Simulation summary

Compound & System & Theory & Remark & Result \\
\hline
aqueous cleavage of the Si-Ge bond of Si(OH)-Ge at a corner of a ten-atom cage cut from silicon and capped with H, as on a (111) face, with Si elsewhere (a cluster model of SiGe) by F⁻ & plus 3 explicit H2O, etchant conc. 1 M, proceeding associatively & ωB97M-V/SMD//B3LYP-D4 & this method missed its lab check; ωB97M-V's barriers for Ge and SiGe are far above those from measured etch rates & ΔG‡ at 25 °C (maximum rise in G from the reactants or any prior minimum) 55.6 kJ/mol; log₁₀(k_TST/s⁻¹) per bond (25 °C, [etchant] = 1 M) 3.1; log10 k_Eyring (second order, per bond, k in L mol⁻¹ s⁻¹, dilute limit, 25 °C) 3.1 \\
aqueous Ge-O scission with the HF/H3O⁺ pair as the etchant (Ge(OGeH3)2(OH)-OGeH3 cluster for GeO2) & 3 more waters included explicitly, 1 mol dm⁻³ etchant with its components already associated, proceeds associatively, not by the lowest path found & ωB97M-V/SMD//B3LYP-D4 & this method missed its lab check & ΔG‡ at 25 °C (maximum rise in G from the reactants or any prior minimum) 35.0 kJ/mol \\
HBr attack on an Al(OH)2(H2O)-NH2 cluster representing AlN with Al–N bond rupture in aqueous medium & with 3 additional explicit waters, etchant as a preformed complex at 1 M, direct adduct-free alternative to the lowest pathway located & ωB97M-V/C-PCM//B3LYP-D4 & this method missed its lab check; the metal has fewer neighbors than in many solids, so may react far more easily than its film; the metal may hold too few waters; ωB97M-V's barriers on metals are below measured ones & ΔG‡ at 25 °C (maximum rise in G from the reactants or any prior minimum) 54.5 kJ/mol \\
aqueous silicon–hydrogen bond oxidation in the SiH(GeH3)2–H cluster model of SiGe with ClO⁻ as the oxidizing agent & 3 extra explicit H2O, [etchant] = 1 M, multistep oxidation pathway & LC-ωPBE-D3(BJ)/SMD//B3LYP-D4 & this method missed its lab check; only the oxidant's O transfer was searched, and its Cl transfer may be much faster & ΔG‡ at 25 °C (maximum rise in G from the reactants or any prior minimum) 129.0 kJ/mol; log₁₀(k_TST/s⁻¹) per bond (25 °C, [etchant] = 1 M) -9.8 \\
H3PO4 attack on a Ga(OH)2(H2O)-PH2 cluster representing GaP with Ga–P bond rupture in aqueous medium & no further explicit waters, etchant at 1 mol/L, a path on which the metal first binds the new group & ωB97M-V/SMD//B3LYP-D4 & this method missed its lab check; the metal has fewer neighbors than in many solids, so may react far more easily than its film; the metal may hold too few waters; ωB97M-V's barriers on metals are below measured ones & ΔG‡ at 25 °C (maximum rise in G from the reactants or any prior minimum) 64.0 kJ/mol; log₁₀(k_TST/s⁻¹) per bond (25 °C, [etchant] = 1 M) 1.6 \\
Si-N cleavage reaction in silicon nitride wet etching by aqueous H2PO4⁻ (model cluster Si(NHSiH3)2(NH2)-NHSiH3) & plus 3 explicit H2O, etchant conc. 1 M, proceeding associatively & LC-ωPBE-D3(BJ)/SMD//B3LYP-D4 & this method missed its lab check; ωB97M-V's Si-N barriers are far below those from measured etch rates & ΔG‡ at 25 °C (maximum rise in G from the reactants or any prior minimum) 33.3 kJ/mol; log₁₀(k_TST/s⁻¹) per bond (25 °C, [etchant] = 1 M) 7.0 \\
aqueous cleavage of the Si-Si bond of Si(OSiH3)2(SiH3)-SiH3 (a cluster model of silicon under its native oxide) by F⁻ & plus 3 explicit H2O, etchant conc. 1 M, proceeding associatively & ωB97M-V/SMD//B3LYP-D4 & this method missed its lab check; B3LYP-D4 and ωB97M-V disagree, so the saddle may be misplaced & ΔG‡ at 25 °C (maximum rise in G from the reactants or any prior minimum) 55.0 kJ/mol; log₁₀(k_TST/s⁻¹) per bond (25 °C, [etchant] = 1 M) 3.2; log10 k_Eyring (second order, per bond, k in L mol⁻¹ s⁻¹, dilute limit, 25 °C) 3.2 \\
the aqueous cleavage of the Si-O bond of Si-OH at a corner of the cube Si8O12, whose other corners bear H (a cluster model of SiO2) by HF & 3 further explicit waters, etchant at 1 mol/L, an alternative to the lowest path found, associative path & r2SCAN-D4/SMD//B3LYP-D4 & this method missed its lab check & ΔG‡ at 25 °C (maximum rise in G from the reactants or any prior minimum) 56.7 kJ/mol \\
the aqueous oxidation of the Ge-Ge bond of Ge(GeH3)2(OH)-GeH3 (a cluster model of germanium) by H2O2 with F⁻ & 3 further explicit waters, etchant at 1 mol/L, its parts already together, multistep oxidation & LC-ωPBE-D3(BJ)/SMD//B3LYP-D4 & this method missed its lab check; ωB97M-V's barriers for Ge and SiGe are far above those from measured etch rates & ΔG‡ at 25 °C (maximum rise in G from the reactants or any prior minimum) 151.6 kJ/mol; base-10 logarithm of the per-bond Eyring rate in s⁻¹ at 25 °C and a pre-associated etchant concentration of 1 mol L⁻¹ -13.8 \\
oxidation of the Si–C bond in low-k OSG (modeled as a Si(OSiH3)2(OH)-CH3 cluster) by H2SO5 in water & 3 more explicit waters, c(etchant) = 1 mol/L, etchant preassembled, oxidation in multiple steps & r2SCAN-D4/SMD//B3LYP-D4 & this method missed its lab check; B3LYP-D4 and ωB97M-V disagree, so the saddle may be misplaced & ΔG‡ at 25 °C (maximum rise in G from the reactants or any prior minimum) 110.2 kJ/mol; base-10 logarithm of the per-bond Eyring rate in s⁻¹ at 25 °C and a pre-associated etchant concentration of 1 mol L⁻¹ -6.5 \\
cleavage of the Ge-N bond by aqueous F⁻ in the GeF3-NHGe(OH)3 cluster model of an oxidized Ge nitride surface & plus 3 explicit H2O, etchant conc. 1 M, proceeding associatively & PBE0-D3(BJ)/SMD//B3LYP-D4 & this method missed its lab check & ΔG‡ at 25 °C (maximum rise in G from the reactants or any prior minimum) 47.1 kJ/mol; log₁₀(k_TST/s⁻¹) per bond (25 °C, [etchant] = 1 M) 4.5 \\
cleavage of the Ge–Si bond by aqueous HF2⁻ in the GeH2(SiH3)-SiH3 cluster model of SiGe & 1 further explicit water, etchant at 1 mol/L, direct path with no adduct & DLPNO-CCSD(T)/CBS//B3LYP-D4 plus ωB97M-V/SMD solvation & this method missed its lab check; with so few waters the barrier may be far off; ωB97M-V's barriers for Ge and SiGe are far above those from measured etch rates & ΔG‡ at 25 °C (maximum rise in G from the reactants or any prior minimum) 172.3 kJ/mol; log₁₀(k_TST/s⁻¹) per bond (25 °C, [etchant] = 1 M) -17.4 \\
aqueous cleavage of the Ge-Ge bond of GeH3-GeH3 (a cluster model of germanium) by HF2⁻ with NH4⁺ & with 3 additional explicit waters, etchant as a preformed complex at 1 M, direct adduct-free alternative to the lowest pathway located & ωB97M-V/SMD//B3LYP-D4 & this method missed its lab check; rough, as a constrained structure stands in for a saddle; ωB97M-V's barriers for Ge and SiGe are far above those from measured etch rates & ΔG‡ at 25 °C (maximum rise in G from the reactants or any prior minimum) 149.3 kJ/mol \\
Si–F cleavage reaction of Si(OH)3-F with OH⁻ in water & plus 2 explicit H2O, etchant conc. 1 M, proceeding associatively & DLPNO-CCSD(T)/CBS//B3LYP-D4 plus ωB97M-V/SMD solvation & this method missed its lab check & ΔG‡ at 25 °C (maximum rise in G from the reactants or any prior minimum) 54.2 kJ/mol; log₁₀(k_TST/s⁻¹) per bond (25 °C, [etchant] = 1 M) 3.3 \\
NH3-aided aqueous reaction of water with the SiCN model cluster Si(CH3)(NH2)2-NHSiH3 that breaks the Si–N bond & 3 added explicit waters, c(etchant) = 1 mol/L, associative path instead of the lowest path located & ωB97M-V/SMD//B3LYP-D4 & this method missed its lab check; ωB97M-V's Si-N barriers are far below those from measured etch rates & ΔG‡ at 25 °C (maximum rise in G from the reactants or any prior minimum) 83.7 kJ/mol \\
H3PO4-mediated Hf–N bond cleavage in water of Hf(NH2)3–NHHf(NH2)3, a cluster representing a nitrogen-rich hafnium nitride & 1 M etchant, 3 more waters treated explicitly, bond from the metal to the incoming group forms first & ωB97M-V/SMD//B3LYP-D4 & this method missed its lab check; the metal has fewer neighbors than in many solids, so may react far more easily than its film; the metal may hold too few waters; ωB97M-V's barriers on metals are below measured ones; forms with a further bridge, which can be much lower, were left out & Δ‡G at 25 °C (greatest increase from the reactants or any preceding local minimum, counting those off the path) 76.6 kJ/mol; log₁₀(k_TST/s⁻¹) per bond (25 °C, [etchant] = 1 M) -0.6 \\
Ge-Si oxidation in GeH(SiH3)(OH)-SiH3 (cluster model for SiGe) by peroxyethanoic acid with added HF, aqueous & stepwise oxidation, alternative to the lowest path found, 3 added explicit waters, 1 M preassembled etchant & LC-ωPBE-D3(BJ)/SMD//B3LYP-D4 & this method missed its lab check; ωB97M-V's barriers for Ge and SiGe are far above those from measured etch rates & ΔG‡ at 25 °C (maximum rise in G from the reactants or any prior minimum) 99.4 kJ/mol \\
MoO2(OH)–OMoO2OH + H3O⁺(aq) (Mo–O acid hydrolysis, MoO3 cluster model) & hydrolysis in 1 M etchant with 4 extra explicit solvent waters & r2SCAN-D4/SMD//B3LYP-D4 & this method missed its lab check; the metal has fewer neighbors than in many solids, so may react far more easily than its film; the metal may hold too few waters; ωB97M-V's barriers on metals are below measured ones; forms with a further bridge, which can be much lower, were left out & ΔG‡ at 25 °C (maximum rise in G from the reactants or any prior minimum) 48.4 kJ/mol; log₁₀(k_TST/s⁻¹) per bond (25 °C, [etchant] = 1 M) 4.3 \\
the aqueous oxidation of the Si-C bond of Si(OSiH3)2(OH)-CH3 (a cluster model of a low-k organosilicate) by H2O2 & 3 further explicit waters, etchant at 1 mol/L, multistep oxidation & r2SCAN-D4/SMD//B3LYP-D4 & this method missed its lab check & ΔG‡ at 25 °C (maximum rise in G from the reactants or any prior minimum) 123.7 kJ/mol; log₁₀(k_TST/s⁻¹) per bond (25 °C, [etchant] = 1 M) -8.9 \\
wet-etch step in which H2O2 cleaves the Ga-N bond of Ga(NH2)2(NH3)-NHGa(NH2)2(NH3), a cluster representing GaN, in water without breaking its own O-O bond & with 3 more explicit water molecules and 1 mol dm⁻³ etchant, entering group attaches to the metal first, not the most favourable route found & LC-ωPBE-D3(BJ)/SMD//B3LYP-D4 & this method missed its lab check; the metal has fewer neighbors than in many solids, so may react far more easily than its film; the metal may hold too few waters; ωB97M-V's barriers on metals are below measured ones; forms with a further bridge, which can be much lower, were left out & ΔG‡ at 25 °C (maximum rise in G from the reactants or any prior minimum) 45.9 kJ/mol \\
scission of the germanium–oxygen bond in Ge(OH)3-OSiH3 (a molecular model for the oxide of SiGe) by HF in water & 1 extra explicit H2O, 1 M etchant, associative mechanism & ωB97M-V/SMD//B3LYP-D4 & this method missed its lab check & ΔG‡ at 25 °C (maximum rise in G from the reactants or any prior minimum) 45.0 kJ/mol; log₁₀(k_TST/s⁻¹) per bond (25 °C, [etchant] = 1 M) 4.9; log10 k_Eyring (second order, per bond, k in L mol⁻¹ s⁻¹, dilute limit, 25 °C) 4.9 \\
the aqueous cleavage of the Ta-O bond of TaO(OH)2-OTaO(OH)2 (a cluster model of Ta2O5) by H3PO4 & 3 further explicit waters, etchant at 1 mol/L, a path on which the metal first binds the new group & r2SCAN-D4/SMD//B3LYP-D4 & this method missed its lab check; the metal has fewer neighbors than in many solids, so may react far more easily than its film; the metal may hold too few waters; ωB97M-V's barriers on metals are below measured ones; forms with a further bridge, which can be much lower, were left out & ΔG‡ at 25 °C (maximum rise in G from the reactants or any prior minimum) 61.3 kJ/mol; log₁₀(k_TST/s⁻¹) per bond (25 °C, [etchant] = 1 M) 2.0 \\
cleavage of the In–P bond by aqueous OH⁻ in the In(OH)2(H2O)-PH2 cluster model of InP & cluster + 2 explicit waters, 1 mol dm⁻³ etchant, competing non-lowest path, hydrolytic cleavage & LC-ωPBE-D3(BJ)/SMD//B3LYP-D4 & this method missed its lab check; the vibrations don't confirm a saddle; the metal has fewer neighbors than in many solids, so may react far more easily than its film; the metal may hold too few waters; ωB97M-V's barriers on metals are below measured ones & ΔG‡ at 25 °C (maximum rise in G from the reactants or any prior minimum) 103.4 kJ/mol \\
aqueous oxidation of the Si-H bond of Si(OSiH3)(SiH3)2-H (a cluster model of silicon's native oxide) by peracetic acid with HF & 3 more explicit waters, c(etchant) = 1 mol/L, etchant preassembled, oxidation in multiple steps & ωB97M-V/C-PCM//B3LYP-D4 & this method missed its lab check & ΔG‡ at 25 °C (maximum rise in G from the reactants or any prior minimum) 120.3 kJ/mol; base-10 logarithm of the per-bond Eyring rate in s⁻¹ at 25 °C and a pre-associated etchant concentration of 1 mol L⁻¹ -8.3 \\